Computed values

1. bare m-HfO2(-111) surface, surface O atom (bonded to 3 Hf, and to Hf of the adsorbate; 0.2 Å below the adsorbate-free surface's top heavy atom) beside the adsorbed product of the step HfCl4 → HfCl3* + Cl*, areal coverage of 0.76 per square nanometer: r²SCAN ΔSCF on r²SCAN+rVV10 geometries (remark: its lab check passed, but had no case like this; the product may have lower forms) O 1s BE (vs. E_vac of the adsorbate-free surface, one-point calibration to experiment) 535.99 eV, ΔE_B(O 1s) relative to the substrate line 0.50 eV, O 1s CLS in the initial-state approximation, relative to the substrate peak 0.46 eV, final-state contribution to the O 1s core-level shift relative to the substrate peak 0.04 eV
2. bare Ru(0001) surface, O atom (bonded to 3 Ru of the surface) of adsorbed atomic O, areal coverage of 0.99 per square nanometer: PBEsol ΔSCF on r²SCAN+rVV10 geometries O 1s core-electron binding energy (CEBE) from E_F on a scale anchored to one measured line 530.65 eV
3. (0001)-oriented wurtzite-phase ZnO, surface-hydroxylated to 5.6 bridging OH groups/nm², surface O atom (bonded to H and 2 Zn; accepting an H bond from O, donating an H bond to O; 0.3 Å above the adsorbate-free surface's top heavy atom) beside reacted acetic acid (split into C2H3O2 (on Zn) and H (on O)), areal coverage of 0.92 per square nanometer: r²SCAN ΔSCF on r²SCAN+rVV10 geometries (remark: the slab has an unscreened polarization field; the slab's own field lowers the top's lines by roughly 0.2 eV against the substrate's; other products may be lower) O 1s BE (vs. E_vac of the adsorbate-free surface, one-point calibration to experiment) 534.26 eV, ΔE_B(O 1s) relative to the substrate line 0.98 eV, O 1s CLS in the initial-state approximation, relative to the substrate peak -0.05 eV
4. gaseous hexacarbonylmolybdenum (Mo(CO)6), O atom (bonded to C; one of 6 alike), molecule in vacuo: HSE06 ΔSCF on r²SCAN+rVV10 geometries (remark: its lab check passed, but lacked some of these elements) O 1s core ionization energy (vacuum-level reference, calibrated using one measured peak) 539.79 eV, O 1s core-level shift with respect to O bound to 2 H atoms in gaseous H2O -0.11 eV
5. clean amorphous Al2O3, surface O atom (bonded to H and 2 Al; level with the adsorbate-free surface's top heavy atom) beside reacted H2S (split into SH (on Al) and H (on O)), areal coverage of 0.90 per square nanometer: HSE06 ΔSCF on r²SCAN+rVV10 geometries (remark: its lab check passed, but had no case like this; one small patch, and a learned potential made the glass; other products may be lower) O 1s BE (vs. E_vac of the adsorbate-free surface, one-point calibration to experiment) 538.86 eV, ΔE_B(O 1s) relative to the substrate line 2.04 eV
6. α-cristobalite SiO2(101) slab with single (Q3) silanols at a coverage of 4.9 nm⁻², O atom (in Cl2HfO; bonded to Hf; accepting an H bond from O) of the adsorbed product of the step O-HfCl3* + O → O-HfOCl2* + Cl (earlier: HfCl4 binds at O-H and loses Cl as HCl), areal coverage of 0.61 per square nanometer: HSE06 ΔSCF on r²SCAN+rVV10 geometries (remark: its lab check passed, but had no case like this; the product may have lower forms; less sure, as electrons probably drifted into a level that the hole pulls down; about the mean of a spin-split line) O 1s BE (vs. E_vac of the adsorbate-free surface, one-point calibration to experiment) 536.74 eV, ΔE_B(O 1s) relative to the substrate line -1.21 eV
7. (111)-oriented silicon with its outermost atoms capped 1:1 by OH, surface O atom (bonded to Si, and to Hf of the adsorbate; 0.1 Å below the adsorbate-free surface's top heavy atom) beside the adsorbed product of the step O-H* + HfCl4 → O-HfCl3* + HCl, areal coverage of 0.87 per square nanometer: HSE06 ΔSCF on r²SCAN+rVV10 geometries (remark: its lab check passed, but had no case like this; an idealized termination; the product may have lower forms) O 1s BE (vs. E_vac of the adsorbate-free surface, one-point calibration to experiment) 534.91 eV
8. pristine (001) facet of C54-type TiSi2, O atom (bonded to C, and to Si and Ti of the surface) of intact adsorbed HCOOH, areal coverage of 0.64 per square nanometer: RPBE ΔSCF on r²SCAN+rVV10 geometries (remark: its lab check passed, but had no case like this; the thin slab distorts; the surface is metastable, as it has a lower form) O 1s core-electron binding energy (CEBE) from E_F on a scale anchored to one measured line 532.08 eV
9. (-111)-oriented monoclinic ZrO2 after surface hydroxylation (4.5 × 10¹⁴ OH/cm² in bridging sites), surface O atom (bonded to 3 Zr, and to B of the adsorbate; 0.8 Å below the adsorbate-free surface's top heavy atom) beside reacted B2H6 (rearranged), areal coverage of 0.75 per square nanometer: PBEsol ΔSCF on r²SCAN+rVV10 geometries (remark: its lab check passed, but had no case like this; other products may be lower) O 1s BE (vs. E_vac of the adsorbate-free surface, one-point calibration to experiment) 536.07 eV, ΔE_B(O 1s) relative to the substrate line 1.24 eV
10. bare Co(0001) surface, O atom (in OH; bonded to H, and to 3 Co of the surface) of reacted MeSO3H (split into CH3O2S (on Co) and OH (on Co)), areal coverage of 1.19 per square nanometer: PBEsol ΔSCF on r²SCAN+rVV10 geometries (remark: its lab check passed, but had no case like this; other products may be lower) O 1s core-electron binding energy (CEBE) from E_F on a scale anchored to one measured line 531.75 eV
11. m-phase HfO2(001) film between TiN(111) contacts, mean line of the regular O atoms 3 to 5.5 Å from the metal in the monoclinic HfO2(001) in a stack: PBEsol ΔSCF on r²SCAN geometries (remark: one small model of the interface; the oxide's binding energies are probably too high) BE(O 1s) from the Fermi level after calibration against a single measured line 531.56 eV
12. clean amorphous InGaZnO4, surface O atom (bonded to Ga, and to C of the adsorbate; 0.4 Å above the adsorbate-free surface's top heavy atom) beside intact adsorbed CoCp(CO)2, areal coverage of 0.86 per square nanometer: r²SCAN ΔSCF on r²SCAN+rVV10 geometries (remark: its lab check passed, but had no case like this; one small patch, and a learned potential made the glass; a bond of the surface opens) O 1s BE (vs. E_vac of the adsorbate-free surface, one-point calibration to experiment) 537.41 eV, ΔE_B(O 1s) relative to the substrate line 1.37 eV, O 1s CLS in the initial-state approximation, relative to the substrate peak 0.64 eV, final-state contribution to the O 1s core-level shift relative to the substrate peak 0.73 eV
13. β-Si3N4(0001) slab terminated by 6.0 NH2 and 6.0 NH per square nanometer of surface, O atom (in C10H14IrO4; bonded to C and Ir; one of 4 alike) of the adsorbed product of the step N-H* + Ir(acac)3 → N-Ir(acac)2* + Hacac, areal coverage of 0.67 per square nanometer: r²SCAN ΔSCF on r²SCAN+rVV10 geometries (remark: its lab check passed, but had no case like this; the product may have lower forms; less sure, as electrons probably drifted into a level that the hole pulls down) O 1s BE (vs. E_vac of the adsorbate-free surface, one-point calibration to experiment) 536.01 eV
14. bare Cu(111) surface, O atom (bonded to H and O) of intact adsorbed H2O2, areal coverage of 1.14 per square nanometer: r²SCAN ΔSCF on r²SCAN+rVV10 geometries (remark: at best metastable, as a reacted form is lower) O 1s core-electron binding energy (CEBE) from E_F on a scale anchored to one measured line 532.06 eV
15. bare cubic TaN(100), distorted, O atom (bonded to H and C, and to Ta of the surface) of intact adsorbed EtOH, coverage 0.65 per nm²: PBEsol ΔSCF on r²SCAN+rVV10 geometries (remark: its lab check passed, but had no case like this; the thin slab distorts; the surface is metastable, as it has a lower form; the slab is probably too thin, so it may be 0.4 eV off) O 1s core-electron binding energy (CEBE) from E_F on a scale anchored to one measured line 534.46 eV
16. Mo(110), with half a layer of O in threefold hollows (2×1), O atom (in CH3O3S; bonded to S, and to Mo of the surface) of reacted MeSO3H (split into CH3O3S (on Mo) and H (on O)), coverage 0.89 per nm²: r²SCAN ΔSCF on r²SCAN+rVV10 geometries (remark: its lab check passed, but had no case like this; other products may be lower) O 1s core-electron binding energy (CEBE) from E_F on a scale anchored to one measured line 532.46 eV
17. (OH + H)/Ge(100)-(2×1) (one pair per dimer, all OH on one side of the row), surface O atom (bonded to Ge, and to Hf of the adsorbate; 0.1 Å above the adsorbate-free surface's top heavy atom) beside the adsorbed product of the step O-H* + HfCl4 → O-HfCl3* + HCl, areal coverage of 0.78 per square nanometer: r²SCAN ΔSCF on r²SCAN+rVV10 geometries (remark: its lab check passed, but had no case like this; the product may have lower forms) O 1s BE (vs. E_vac of the adsorbate-free surface, one-point calibration to experiment) 535.13 eV
18. orthorhombic-phase Hf0.5Zr0.5O2 layer contacted on both sides by W(001), with oxygen added at 6.0 atoms nm⁻², O atom (bonded to 1 Al at 1.80 Å, 1 W at 2.01 Å and 1 Zr at 2.20 Å; bonded to the added Al; 1.9 Å into the orthorhombic Hf0.5Zr0.5O2 from the electrode's outer plane that the polarization points towards) at Al on Zr's site (3.1 Å into the orthorhombic Hf0.5Zr0.5O2 from the electrode's outer plane that the polarization points towards) in a stack: LAK ΔSCF on r²SCAN geometries (remark: atoms' shifts narrowly missed their lab check; one small model of the interface; the stack has a lower, rebuilt form; the oxide's binding energies are probably too high) BE(O 1s) from the Fermi level after calibration against a single measured line 530.15 eV
19. bare NiAl(110) surface, O atom (bonded to C; one of 4 alike) of intact adsorbed Mo(CO)6, areal coverage of 1.08 per square nanometer: r²SCAN ΔSCF on r²SCAN+rVV10 geometries (remark: its lab check passed, but had no case like this; at best metastable, as a reacted form is lower) O 1s core-electron binding energy (CEBE) from E_F on a scale anchored to one measured line 532.74 eV
20. bare RuAl(110), O atom (in Cl3OW; bonded to W, and to Al of the surface) of reacted WOCl4 (split into Cl3OW (on Al and Ru) and Cl (on Al and Ru)), coverage 1.00 per nm²: PBEsol ΔSCF on r²SCAN+rVV10 geometries (remark: its lab check passed, but had no case like this; other products may be lower) O 1s core-electron binding energy (CEBE) from E_F on a scale anchored to one measured line 530.46 eV
21. gaseous tetramethoxysilane (Si(OMe)4), O atom (bonded to C and Si; one of 4 alike), molecule in vacuo: r²SCAN ΔSCF on r²SCAN+rVV10 geometries O 1s core ionization energy (vacuum-level reference, calibrated using one measured peak) 538.00 eV, O 1s core-level shift with respect to O bound to 2 H atoms in gaseous H2O -1.90 eV, initial-state contribution to the O 1s core-level shift relative to O bonded to 2 H in gas-phase H2O -0.28 eV, screening contribution to the O 1s binding energy shift with respect to O bound to 2 H atoms in gaseous H2O -1.62 eV
22. metal-insulator-metal stack (amorphous Al2O3, Mo(110) electrodes, O excess of 6.2 atoms/nm²), O atom (bonded to 3 Al at 1.77 to 1.87 Å; 4.7 Å into the amorphous Al2O3 from the electrode's outer plane) in a stack: r²SCAN ΔSCF (remark: atoms' shifts narrowly missed their lab check; one small model of the interface; the stack has a lower, rebuilt form; the oxide's binding energies are probably too high) BE(O 1s) from the Fermi level after calibration against a single measured line 532.05 eV
23. hydroxylated rutile SnO2(110), with 4.7 terminal OH and 4.7 bridging OH per nm², surface O atom (bonded to Sn, and to Mo of the adsorbate; 0.1 Å above the adsorbate-free surface's top heavy atom) beside the adsorbed product of the step O-H* + MoO2Cl2 → O-MoO2Cl* + HCl, areal coverage of 0.78 per square nanometer: PBEsol ΔSCF on r²SCAN+rVV10 geometries (remark: its lab check passed, but had no case like this; the product may have lower forms) O 1s BE (vs. E_vac of the adsorbate-free surface, one-point calibration to experiment) 536.04 eV, ΔE_B(O 1s) relative to the substrate line 0.10 eV
24. bare TiN(100) surface, O atom (bonded to H and C, and to Ti of the surface; donating an H bond to N) of intact adsorbed BuOH, areal coverage of 0.86 per square nanometer: RPBE ΔSCF on r²SCAN+rVV10 geometries (remark: its lab check passed, but had no case like this; the hole is probably overscreened in this small cell) O 1s core-electron binding energy (CEBE) from E_F on a scale anchored to one measured line 534.16 eV